DFT results

Mo(110), with half a layer of O in threefold hollows (2×1), surface Mo atom (bonded to O and 10 Mo, and to Cl of the adsorbate; 1.1 Å below the adsorbate-free surface's top heavy atom; one of 2 alike) beside intact adsorbed AlCl3, coverage 0.89 per nm² by r²SCAN on r²SCAN+rVV10 geometries (remark: at best metastable, as a reacted form is lower) => atoms-in-molecules (AIM) charge on Mo in the ground state 0.31 e, Bader charge of Mo with the core hole (hole charge included) -0.12 e, peak-to-peak variation of the initial-state molybdenum 3d5/2 shift among like atoms 0.16 eV